DFT results

Formula  Space group  Method  Average distance from the Sb site to its 3 nearest neighbors [Å]
B₂NSb  C2/m  rVV10  2.413